Simulation summary

Co2PtAl4 (R-3m) (R-3m order with 50% unlike pairs) was studied in DFT (LDA) (remark: doubtful: it includes the strain energy of another functional's geometry), where its formation energy equals -0.71 eV per atom.